Q: What does optPBE-vdW give for Ca3SSe2 in P-3m1?
A: The formation energy is -2.22 eV per atom.

Q: What does AFQMC give for Al2Se3 in Cm?
A: The cohesive energy is 4.027 eV/atom.
When Al2Se3 (phase not stated) is measured, the cohesive energy is 3.93 eV per atom (heats of formation).

Q: What does HSE06 give for 9R-BaRuO3 in R-3m (+1.8% shear strain between [1-100] and [11-20])?
A: The calculated band gap is 0.00 eV.

Task: estimate the r2SCAN result for GaAl2As2Sb in I-4m2 (under uniaxial strain of +2.25% in the [100] direction) (remark: without LO-TO splitting).
Answer: highest zone-center phonon frequency 367 cm⁻¹